Calculated properties

At the DFT (r2SCAN) level, orthorhombic ordered Hg0.25Cd0.75Te [Pmm2] shows a highest zone-center phonon frequency of the computed cell of 150.6 cm-1.